Computed values

HSE06 hybrid DFT run on rhombohedral C27H34N6RuSi3 in R3 finished: calculated band gap = 3.76 eV
r2SCAN meta-GGA run on tetragonal Ag8BaAs4 in I4/m finished: density of states at the Fermi energy = 0.30 per eV per atom
r2SCAN meta-GGA run on Sr2CaZn9 in R-3m finished: average volume per atom = 19.6 Å³ per atom
r2SCAN meta-GGA run on orthorhombic Nb3Ag2AsS6 in Amm2 finished: mean net atomic charge of Ag from Bader analysis = 0.34 e, mean net atomic charge of Nb from Bader analysis = 1.59 e, mean net atomic charge of As from Bader analysis = 0.06 e, mean net atomic charge of S from Bader analysis = -0.92 e
r2SCAN+rVV10 run on monoclinic N3SO2F in Cc finished: electron effective mass = 10.00 m_0
r2SCAN+rVV10 run on Ba2RuCuN in P4/mmm finished: bulk modulus B0 = 65 GPa
r2SCAN meta-GGA run on cubic ZnPd7 in Fm-3m finished: real part of the dielectric function at 633 nm = -15, imaginary part of the dielectric function at 633 nm = 16
r2SCAN+rVV10 run on monoclinic C6H8Cl2N4 in C2/c finished: electron DOS effective mass = 17 m_0, effective density of states at the conduction band edge at room temperature = 1.7e+21 cm⁻³, energy difference between the first and second conduction bands = 0.00 eV, hole eff. mass = 2.5 m_0, hole density-of-states effective mass = 3.3 m_0, effective DOS Nv (T = 300 K) = 1.5e+20 cm⁻³
r2SCAN meta-GGA run on tetragonal AlTi4Si7 in I-4m2 finished: reflectance at 450 nm = 51 %, reflectance at 550 nm = 53 %, reflectance at 633 nm = 54 %, reflectance at 650 nm = 54 %
r2SCAN meta-GGA run on tetragonal Ga5CuY2 in I4mm (remark: metallic, and in good metals electrons carry most of the heat) finished: Pugh's ratio B/G = 1.44, longitudinal elastic wave velocity (vl) = 4.49 km s⁻¹, transverse acoustic velocity = 2.69 km s⁻¹, average sound velocity = 2.98 km s⁻¹, Debye temp. = 332 K, minimum lattice thermal conductivity κ_min = 0.77 W/m-K
HSE06 hybrid DFT run on orthorhombic RhLaH4 in Immm finished: calculated direct band gap = 1.19 eV, calculated band gap with SOC = 1.06 eV
r2SCAN meta-GGA run on rhombohedral Cr3GaMn2S8 in R-3m finished: elastic shear modulus = 37.5 GPa, elastic modulus (E) = 98.5 GPa, Poisson coefficient = 0.31, D_calc = 3.77 g cm⁻³, bulk modulus = 87.6 GPa, Ranganathan–Ostoja-Starzewski anisotropy index = 0.42
r2SCAN meta-GGA run on monoclinic Pt2Pd3Ba8 in C2/m finished: ⟨V_Bader⟩(Ba) = 41.0 Å^3, ⟨V_Bader⟩(Pd) = 42.5 Å^3, ⟨V_Bader⟩(Pt) = 44.7 Å^3
r2SCAN meta-GGA run on tetragonal HgAgTlF6 in P42nm finished: real part of the dielectric function at 633 nm = 3.3, imaginary part of the dielectric function at 633 nm = 0.87
r2SCAN meta-GGA run on monoclinic RhNiY2 in P21/m finished: elastic shear modulus = 29.8 GPa, elastic modulus (E) = 80.6 GPa, Poisson coefficient = 0.35, D_calc = 6.82 g cm⁻³, bulk modulus = 89.3 GPa, Ranganathan–Ostoja-Starzewski anisotropy index = 0.76
r2SCAN meta-GGA run on orthorhombic NiLuC2 in Amm2 finished: calculated band gap = 0.00 eV